Computed values

| crystal | case | method | nearest-neighbour Ba–Te distance, charge state +1 [angstrom] | barium displacement from the lattice site in the +1 charge state [angstrom] | nearest-neighbour Ba–As distance, charge state -1 [angstrom] | barium displacement from the lattice site in the -1 charge state [angstrom] |
|---|---|---|---|---|---|---|
| monoclinic arsenic telluride | point defect Ba_As, 4i Wyckoff site, 3 Te neighbours, mean distance 2.67 Å | DD-RSH-CAM | 3.33 | 0.63 | 3.30 | 0.88 |